an isolated pair of neutral K and I atoms, lowest electronic state found, spin-unrestricted | scalar-relativistic PBE0 (remark: unlike r2SCAN's) | Nα − Nβ at R = 1.3 Å 0.00
K + Lu system (two neutral atoms in free space), lowest electronic state found, unrestricted calculation | scalar-relativistic r²SCAN | Nα − Nβ at R = 0.7 Å 0.00 | Nα − Nβ at R = 0.8 Å 0.00 | Nα − Nβ at R = 0.9 Å 0.00 | Nα − Nβ at R = 1 Å 2 | Nα − Nβ at R = 1.5 Å 2 | Nα − Nβ at R = 1.6 Å 2
an isolated pair of neutral Zn and In atoms, lowest electronic state found, spin-unrestricted | scalar-relativistic ωB97M-V (remark: unlike r2SCAN's) | Nα − Nβ at R = 1.5 Å 1
Br + Ba system (two neutral atoms in free space), lowest electronic state found, unrestricted calculation | scalar-relativistic CCSD(T) (remark: less sure, as one determinant describes the pair poorly; unlike r2SCAN's) | Nα − Nβ at R = 1.4 Å 1